Q: What does GGA-PBEsol give for randomly placed Al atoms on W sites in W in Im-3m (3.0 per 100 lattice sites)?
A: The density is 19.2 g/cm³ and the volume change from the perfect crystal with as many sites (uncertain by 0.5 points or more) is -0.2 %.